C12H4N4S3 [Pna21], at 3 GPa
functional: r2SCAN+D3(BJ)
d_max from S to its first coordination shell: 1.721 Å
volume change: -13.00 %

C18H4Cl4As4S4 [No. 2], under 2 GPa pressure
functional: RS-DDH
calculated lowest direct band-gap energy E_dir: 2.005 eV

Zr4Pt4SnGeSi2 [Pm]
functional: PBE0-1/3
calculated band gap: 2.59 eV

Hf15Ru [No. 221]
functional: SG4
volume: 20.9 Å³/atom

FeNi9Zn2 [No. 123], (001) in-plane biaxial strain of -3%, no out-of-plane cell relaxation
functional: PBEsol
magnetization M: 0.48 μB per atom

HfPdCdAl [F-43m]
functional: PBEsol+DMFT
calculated band gap: 0.00 eV

Ag4HF3 [No. 221]
functional: PET-MAD-S 1.6 (machine-learned potential)
volume: 14.3 Å³/atom

NaAgTe [No. 67]
functional: PBEsol
remark: without LO-TO splitting
highest phonon wavenumber at q = 0 (without LO–TO splitting): 206 cm⁻¹

IrAuS4 [No. 10], +0.75% biaxial strain parallel to (001)
functional: TASK
remark: doubtful
harmonic mean of the directional hole effective masses: 0.638 mₑ

C6H11F6N2P [No. 14], under 2 GPa pressure
functional: r2SCAN+D3(BJ)
remark: without LO-TO splitting
highest phonon wavenumber at q = 0 (without LO–TO splitting): 3342 cm⁻¹

CaLa2O4 [No. 227]
functional: r²SCAN
bulk modulus: 96 GPa

CSe [No. 62], under 1 GPa pressure
functional: r2SCAN+rVV10
calculated lowest direct band-gap energy E_dir: 2.221 eV

Y4Rh2Co2BC [No. 139], [001] axis strained uniaxially by -0.5%
functional: PBEsol
volume: 17.2 Å³/atom

RbZnP [P-6m2]
functional: r²SCAN
volume: 26.1 Å³/atom

PtAu5 [P-62m]
functional: PBEsol
density of electronic states g(E) within roughly 0.2 eV on either side of the Fermi level: 0.333 states/eV per atom

AgAlZr2O6 [Pmm2]
functional: SevenNet-l3i5+D3(BJ) (machine-learned potential)
volume: 13.5 Å³/atom